Formula & Space group & Theory & Calculated band-gap energy [eV] \\
\hline
Cs2SiF6 & Fm-3m & evGW0@PBEsol & 11.46 \\